{"compound": "hexagonal ordered W0.25Mo0.75S1.5Te0.5", "space_group": "P-6m2, no. 187", "system": "V_S^0 defect (site 1 of 3), relative to the pure elements, supercell of 36 atoms", "method": "MACE-MPA-0 (machine-learned potential)", "remark": "doubtful: it includes the strain energy of another functional's geometry", "ΔE_f [eV]": 2.50}
{"compound": "monoclinic La6GeBi2Te3", "space_group": "C2/m, no. 12", "system": "Bi_i^0 defect, relative to the pure elements, supercell of 36 atoms", "method": "MACE-MPA-0 (machine-learned potential)", "ΔE_f [eV]": 1.62}
{"compound": "tetragonal CdSb2", "space_group": "I4_122, no. 98", "system": "Cd_i^0 defect, Cd-rich case, periodic cell with 24 atoms", "method": "r²SCAN+D3(BJ)", "ΔE_f [eV]": 0.91}
{"compound": "Hf3Zr3C4N2", "space_group": "P-3m1", "system": "neutral Hf vacancy (next to 6 C), 36-atom cell, from the pure elements", "method": "PET-MAD-S 1.6 (machine-learned potential)", "ΔE_f [eV]": 7.95}
{"compound": "CsK2CdF5", "space_group": "Immm", "system": "neutral Cd vacancy, 36-atom cell, from the pure elements", "method": "SevenNet-0 (machine-learned potential)", "ΔE_f [eV]": 6.11}
{"compound": "GaAl3N2As2", "space_group": "P3m1", "system": "neutral As-on-Ga antisite, 32-atom cell, from the pure elements", "method": "r2SCAN", "ΔE_f [eV]": 2.53}
{"compound": "W4MoS10", "space_group": "R3m", "system": "neutral W vacancy (site 4 of 4), 45-atom cell, from the pure elements", "method": "rVV10", "ΔE_f [eV]": 5.12}
{"compound": "SnGeSi2O8", "space_group": "P-4", "system": "neutral Ge-on-Si antisite, 24-atom cell, from the pure elements", "method": "r2SCAN", "ΔE_f [eV]": 3.77}
{"compound": "trigonal Pt3CuAl6", "space_group": "P3m1, no. 156", "system": "Cu_Al^0 defect (site 5 of 6), relative to the pure elements, supercell of 40 atoms", "method": "r2SCAN", "ΔE_f [eV]": 1.40}
{"compound": "cubic VMoMn4", "space_group": "F-43m, no. 216", "system": "neutral vanadium-on-Mo antisite, relative to the pure elements, supercell of 24 atoms", "method": "WC", "remark": "doubtful: it includes the strain energy of another functional's geometry", "ΔE_f [eV]": -0.04}
{"compound": "InAl2As3", "space_group": "P1", "system": "neutral As vacancy (site 4 of 6), 24-atom cell, from the pure elements", "method": "LDA", "remark": "doubtful: it includes the strain energy of another functional's geometry", "ΔE_f [eV]": 2.75}
{"compound": "orthorhombic Hf3Co4Ge2Si2", "space_group": "Immm, no. 71", "system": "Ge_Co^0 defect, relative to the pure elements, supercell of 33 atoms", "method": "HSE06", "remark": "doubtful: it includes the strain energy of another functional's geometry", "ΔE_f [eV]": 0.70}
{"compound": "PtCuAl4", "space_group": "C2/m", "system": "neutral Al vacancy (next to 1 Cu and 3 Pt), 36-atom cell, from the pure elements", "method": "SevenNet-l3i5 (machine-learned potential)", "ΔE_f [eV]": 2.11}
{"compound": "monoclinic Cu2RhSe4", "space_group": "P2/m, no. 10", "system": "N_i^0 defect, relative to the pure elements, supercell of 28 atoms", "method": "BEEF-vdW", "remark": "doubtful: it includes the strain energy of another functional's geometry", "ΔE_f [eV]": 2.91}
{"compound": "orthorhombic Sr3SSe2", "space_group": "Immm, no. 71", "system": "V_Se^0 defect, relative to the pure elements, supercell of 30 atoms", "method": "PBEsol", "ΔE_f [eV]": 4.55}
{"compound": "orthorhombic TiW", "space_group": "Pmmn, no. 59", "system": "V_W^0 defect (next to 4 Ti and 4 W), Ti-rich case, periodic cell with 32 atoms", "method": "OFR2", "remark": "doubtful: it includes the strain energy of another functional's geometry", "ΔE_f [eV]": 2.47}
{"compound": "rhombohedral In4Bi3", "space_group": "R-3, no. 148", "system": "Bi_In^0 defect (site 1 of 3), In-rich case, periodic cell with 28 atoms", "method": "r2SCAN", "ΔE_f [eV]": 0.35}
{"compound": "tetragonal MgNbGa2", "space_group": "P4/mmm, no. 123", "system": "V_Mg^0 defect, relative to the pure elements, supercell of 32 atoms", "method": "PET-OMat-S (machine-learned potential)", "ΔE_f [eV]": 0.56}
{"compound": "rhombohedral InGa3Al3As7", "space_group": "R3m, no. 160", "system": "In_Ga^0 defect (site 1 of 3), relative to the pure elements, supercell of 42 atoms", "method": "HSE06", "remark": "doubtful: it includes the strain energy of another functional's geometry", "ΔE_f [eV]": 0.27}
{"compound": "monoclinic Na2ScSbTe4", "space_group": "P2/m, no. 10", "system": "Te_Sb^0 defect, relative to the pure elements, supercell of 32 atoms", "method": "BLYP", "remark": "doubtful: it includes the strain energy of another functional's geometry", "ΔE_f [eV]": 1.37}
{"compound": "CaMnGe2O7", "space_group": "C2", "system": "neutral Mn-on-Ge antisite, 33-atom cell, from the pure elements", "method": "r2SCAN", "ΔE_f [eV]": 0.27}
{"compound": "rhombohedral thallous oxide (Tl2O)", "space_group": "R-3m, no. 166", "system": "V_Tl^0 defect (site 1 of 2), O-rich case, periodic cell with 24 atoms", "method": "SevenNet-0 (machine-learned potential)", "remark": "doubtful: it includes the strain energy of another functional's geometry", "ΔE_f [eV]": -0.36}
{"compound": "disilicon tritelluride (Si2Te3)", "system": "Si_Te^0 defect in a sheet, Si-rich case, periodic cell with 30 atoms", "method": "PET-OMat-S (machine-learned potential)", "ΔE_f [eV]": 1.42}
{"compound": "tetragonal TaSiTe", "space_group": "P4/nmm, no. 129", "system": "Si_Te^0 defect, relative to the pure elements, supercell of 24 atoms", "method": "rVV10", "ΔE_f [eV]": 1.20}
{"compound": "orthorhombic In2Al2NP3", "space_group": "Pmm2, no. 25", "system": "N_P^0 defect (site 1 of 2), relative to the pure elements, supercell of 32 atoms", "method": "r2SCAN", "ΔE_f [eV]": 0.17}
{"compound": "Ta3Sn", "space_group": "P4/mmm", "system": "neutral Ta-on-Sn antisite, 32-atom cell, Ta-rich", "method": "r²SCAN+SOC", "ΔE_f [eV]": 0.11}
{"compound": "WMnPd14", "space_group": "P4/mmm", "system": "neutral Pd vacancy (site 2 of 5), 32-atom cell, from the pure elements", "method": "r²SCAN+rVV10", "ΔE_f [eV]": 1.64}
{"compound": "monoclinic ordered Ga0.625Al0.375As0.5Sb0.5", "space_group": "Cm, no. 8", "system": "As_Sb^0 defect (site 3 of 4), relative to the pure elements, supercell of 32 atoms", "method": "r²SCAN+D4", "ΔE_f [eV]": -0.65}
{"compound": "tetragonal HfRh2Ag", "space_group": "P4/mmm, no. 123", "system": "V_Ag^0 defect, relative to the pure elements, supercell of 32 atoms", "method": "PBEsol", "ΔE_f [eV]": 2.07}
{"compound": "tetragonal MgNiSi", "space_group": "I4/mmm, no. 139", "system": "V_Si^0 defect, relative to the pure elements, supercell of 30 atoms", "method": "SevenNet-l3i5 (machine-learned potential)", "ΔE_f [eV]": 1.58}
{"compound": "Cd5HgSe4Te2", "space_group": "Cm", "system": "neutral Cd-on-Te antisite (next to 4 Cd), 36-atom cell, from the pure elements", "method": "PBEsol", "ΔE_f [eV]": 2.53}
{"compound": "triclinic In5AlP3As3", "space_group": "P1, no. 1", "system": "V_P^0 defect (site 3 of 3), relative to the pure elements, supercell of 24 atoms", "method": "PBEsol", "ΔE_f [eV]": 2.52}